DFT results

amorphous SiO2 with 4.1 OH/nm², band of the wag of CH2 bonded to two C (one mode per cell) at the reacting site after the step O-H* + Si(nPr)Cl3 → O-Si(nPr)Cl2* + HCl, supercell cross-section 1.5 nm²
functional: DFT (PBEsol)
remark: not checked against measurements; one small patch, and a learned potential made the glass; the product may have lower forms; rough, from few k-points
in-plane infrared intensity Ix + Iy per cell: 4.1 km/mol

(110)-oriented silicon with hydrogen surface termination outside the reaction site, band of the Si-H stretch of SiH bonded to Ge and two Si (one mode per cell) at the reacting site after the step Si2H6(g) → Si2H5* + H* (at two bonded surface atoms (bare Ge and bare Ge)), supercell cross-section 1.3 nm²
functional: r2SCAN+rVV10
remark: not checked against measurements; this method's intensities are noisy on Si and Ge, and weak ones by twofold or more; the product may have lower forms
infrared intensity I⊥ (per cell, field perpendicular to the surface plane): 4.0 km/mol